We ran r²SCAN+D3(BJ) on the neutral Br vacancy (VBr) in SbSBr [C2/m, No. 12] (periodic cell with 36 atoms) and found that its mean outward shift of the defect site's first shell of neighbours is -0.085 Å and its largest shift of a host atom is 0.165 Å.